DFT results

| crystal | space group | system | experiment | functional | result |
|---|---|---|---|---|---|
| triclinic LiBeBO3 | P-1, triclinic | - | - | DFT-r2SCAN | mass density 2.46 g/cc; decomposition energy (negative if stable) 10 meV/atom; cohesive energy per atom 6.04 eV atom⁻¹ |
| tetragonal CaIr2Si2 | I4/mmm, tetragonal | NSP calculation | - | DFT-r2SCAN | formation energy from the elements -1.02 eV atom⁻¹ |
| Mn2VGe | I4/mmm | - | - | DFT-r2SCAN | formation energy from the elements -0.25 eV atom⁻¹ |
| orthorhombic Ba2Cu2O5 | Pna21, orthorhombic | - | - | r²SCAN+U+rVV10 | formation energy from the elements -1.73 eV atom⁻¹ |
| orthorhombic BaNiO2 | Cmcm, orthorhombic | - | - | AMSET (on r²SCAN+U's bands) | electron mobility in the cell 2.8 cm2/V·s; hole mobility μ_p in the solar cell 2.0 cm2/V·s |
| orthorhombic ZrNiSb | Pnma, orthorhombic | - | - | DFT (LDA) | formation energy from the elements -0.72 eV atom⁻¹ |
| rhombohedral alite (Ca3SiO5) | - | - | Ca3SiO5 (phase not stated): Young's modulus = 135 GPa | DFT-r2SCAN | rigidity modulus 54 GPa; E-modulus 139 GPa |
| MoPt2-type VPt2 | Immm | - | - | DFT-r2SCAN | net magnetic moment μ 0.00 μ_B/atom |